| formula | system | theory | remark | free-surface segregation energy (substitutional, bulk Al3Sc reference, solute on the Al3Sc fracture face, negative = binding) [eV] |
|---|---|---|---|---|
| Ti substituting for Al at the coincidence interface of Al3Sc(111) with Ru(0001) | one solute atom per 0.87 nm², matched at 3:13 surface cells, rotated by 16.1°, Ru strained by 2.7% and 2.7% | r2SCAN meta-GGA | not checked against measurements; an idealized interface, with no sites tried inside the Ru; the conductor would break within itself first | 0.03 |